We ran r2SCAN+rVV10 on HCl-adsorbed rutile GeO2(110) (surface density 3.7 HCl nm⁻², no preadsorbed species) (1.07 nm² cell) (remark: sensitive to the slab's thickness) and found that its initial mean Bader charge of surface Ge later bonded to 1 added Cl is 2.53 e, its mean Bader charge of surface Ge bonded to 1 added Cl, after modification is 2.48 e, its mean Ge–O back-bond length before modification, for back bonds that stay intact, surface Ge bonded to 1 of the added Cl is 1.852 Å and its mean Ge–O back-bond length after modification, intact back bonds of surface Ge bonded to 1 added Cl is 1.907 Å. When initially bare Pd(111), after adsorbing 3.8 F per nm² (0.79 nm² cell) is calculated with r2SCAN+rVV10 (remark: its electronic state is in doubt; r2SCAN+rVV10's magnetism here may be an artefact), the initial mean Bader charge of surface Pd later bonded to 1 added F is -0.04 e, the mean Bader charge of surface Pd bonded to 1 added F, after modification is 0.18 e, the dbb(Pd–Pd), mean over intact back bonds, before modification, surface Pd bonded to 1 added F is 2.754 Å and the post-modification average Pd–Pd back-bond distance (unbroken bonds) at surface Pd sites with 1 added F is 2.750 Å. When initially bare Si0.5Ge0.5(100)-p(2×2) with buckled dimers after adsorption of 13.1 O per nm² (1.23 nm² cell) is calculated with r2SCAN+rVV10 (remark: a rebuilt layer, which a real surface needn't reach; one random arrangement of the alloy), the initial mean Bader charge of surface Ge later bonded to 1 added O is -0.13 e, the mean Bader charge of surface Ge bonded to 1 added O, after modification is 0.65 e, the dbb(Ge–Ge), mean over intact back bonds, before modification, surface Ge bonded to 1 added O is 2.491 Å and the post-modification average Ge–Ge back-bond distance (unbroken bonds) at surface Ge sites with 1 added O is 2.519 Å. We ran r2SCAN+rVV10 on initially bare NiAl(110), after adsorbing 13.0 S per nm² (0.92 nm² cell) (remark: a rebuilt layer, which a real surface needn't reach; r2SCAN+rVV10's magnetism here may be an artefact) and found that its initial mean Bader charge of surface Al later bonded to 1 added S is 1.68 e, its mean Bader charge of surface Al bonded to 1 added S, after modification is 1.97 e, its mean Al–Ni back-bond length before modification, for back bonds that stay intact, surface Al bonded to 1 of the added S is 2.498 Å and its mean Al–Ni back-bond length after modification, intact back bonds of surface Al bonded to 1 added S is 2.462 Å. When initially bare tetragonal SrTiO3(001), TiO2-ended, after adsorbing 14.9 HF per nm² (1.21 nm² cell) is calculated with r2SCAN+rVV10 (remark: a rebuilt layer, which a real surface needn't reach), the initial mean Bader charge of surface O later bonded to 1 added H is -1.25 e, the mean Bader charge of surface O bonded to 1 added H, after modification is -1.27 e, the mean length of the intact back bonds to Sr, Ti before the modification (surface O bonded to 1 H of the added atoms) is 2.309 Å and the mean length of the intact back bonds to Sr, Ti after the modification (surface O bonded to 1 H of the added atoms) is 2.539 Å. We ran r2SCAN+rVV10 on initially bare Rh(111), after adsorbing 16.1 F per nm² (0.75 nm² cell) (remark: a rebuilt layer, which a real surface needn't reach; r2SCAN+rVV10's magnetism here may be an artefact) and found that its initial mean Bader charge of surface Rh later bonded to 1 added F is -0.05 e, its mean Bader charge of surface Rh bonded to 1 added F, after modification is 0.31 e, its dbb(Rh–Rh), mean over intact back bonds, before modification, surface Rh bonded to 1 added F is 2.667 Å and its post-modification average Rh–Rh back-bond distance (unbroken bonds) at surface Rh sites with 1 added F is 2.657 Å. When AlN(0001), with NH2 on three in four of the top Al atoms and NH3 on the rest, after adsorbing 6.0 HCl per nm² (1.00 nm² cell) is calculated with r2SCAN+rVV10 (remark: the polar slab has an unscreened field), the ⟨q_Bader⟩ before modification, lifted surface N bonded to 1 added H is -1.44 e and the post-modification mean Bader charge, lifted surface N bonded to 1 added H is -1.14 e. We ran r2SCAN+rVV10 on Nb(110) slab, initially bare, with Br surface coverage of 3.3 atoms per square nanometre (0.92 nm² cell) and found that its initial mean Bader charge of surface Nb later bonded to 1 added Br is -0.10 e, its mean Bader charge of surface Nb bonded to 1 added Br, after modification is 0.10 e, its dbb(Nb–Nb), mean over intact back bonds, before modification, surface Nb bonded to 1 added Br is 2.827 Å and its post-modification average Nb–Nb back-bond distance (unbroken bonds) at surface Nb sites with 1 added Br is 2.843 Å. When OH-terminated MgO(111) (initial bridging hydroxyl density 13.1 nm⁻²) with HCl adsorbed at a coverage of 8.7 nm⁻² (0.92 nm² cell) is calculated with r2SCAN+rVV10 (remark: a rebuilt layer, which a real surface needn't reach), the ⟨q_Bader⟩ before modification, lifted surface Mg bonded to 3 added Cl is 1.75 e, the post-modification mean Bader charge, lifted surface Mg bonded to 3 added Cl is 1.73 e, the Mg–O bond length before modification, averaged over the intact back bonds of raised surface Mg bonded to 3 added Cl is 2.015 Å and the avg. Mg–O backbond length, post-modification (intact bonds only, raised surface Mg with 3 added Cl attached) is 2.037 Å. We ran r2SCAN+rVV10 on initially bare GaAs(110), after adsorbing 2.2 HCl per nm² (1.35 nm² cell) and found that its initial mean Bader charge of surface Ga later bonded to 1 added Cl is 0.68 e, its mean Bader charge of surface Ga bonded to 1 added Cl, after modification is 1.01 e, its mean Ga–As back-bond length before modification, for back bonds that stay intact, surface Ga bonded to 1 of the added Cl is 2.416 Å and its mean Ga–As back-bond length after modification, intact back bonds of surface Ga bonded to 1 added Cl is 2.455 Å. When initially bare diamond(100), with symmetric dimers (2×1), after adsorbing 1.0 HCl per nm² (1.01 nm² cell) is calculated with r2SCAN+rVV10 (remark: r2SCAN+rVV10's magnetism here may be an artefact), the initial mean Bader charge of surface C later bonded to 1 added Cl is -0.04 e, the mean Bader charge of surface C bonded to 1 added Cl, after modification is 0.14 e, the dbb(C–C), mean over intact back bonds, before modification, surface C bonded to 1 added Cl is 1.470 Å and the post-modification average C–C back-bond distance (unbroken bonds) at surface C sites with 1 added Cl is 1.559 Å. We ran r2SCAN+rVV10 on C54-TiSi2(001), restructured from the clean surface, after adsorbing 15.3 Br per nm² (1.57 nm² cell) (remark: a lower structure may exist; a rebuilt layer, which a real surface needn't reach; r2SCAN+rVV10's magnetism here may be an artefact) and found that its initial mean Bader charge of surface Si later bonded to 1 added Br is -0.47 e, its mean Bader charge of surface Si bonded to 1 added Br, after modification is -0.16 e, its mean Si–Ti back-bond length before modification, for back bonds that stay intact, surface Si bonded to 1 of the added Br is 2.558 Å and its mean Si–Ti back-bond length after modification, intact back bonds of surface Si bonded to 1 added Br is 2.570 Å.